Computed values

Calculations on CuAu-ordered GaAlN2 (-1.5% strain applied along the [001] axis) with HSE06@PBE yield a calculated minimum direct energy gap of 4.012 eV.
With HSE, we obtain for trigonal Al4Se3S in P3m1 a calculated minimum direct energy gap of 3.134 eV.
Calculations on monoclinic AuInCl4 in C2/m (P = 0.5 GPa) with PBE+D3(BJ) yield a calculated minimum direct energy gap of 1.003 eV.
Calculations on rhombohedral InGa2Al2P5 in R3m (+3% equibiaxial strain in (11-20)) with GGA-PBE yield a calculated minimum direct energy gap of 0.636 eV.
Calculations on GeSiO4 in P21 (+0.8% uniaxial strain along [001]) with PBE0@PBE yield a calculated minimum direct energy gap of 6.886 eV.
With GW (G₀W₀@LDA), we obtain for tetragonal Na2MgZnAs2 in P-4m2 (+2% equibiaxial strain in (001)) a calculated minimum direct energy gap of 0.966 eV.
Calculations on marcasite ferrous disulfide in Pnnm (+1.6% strain applied along the [001] axis) with GGA-PBE yield a calculated minimum direct energy gap of 1.210 eV.
With GGA-PBE, we obtain for Si2GeO6 in C2 (+2.25% biaxial strain in the (001) plane) a calculated minimum direct energy gap of 4.664 eV.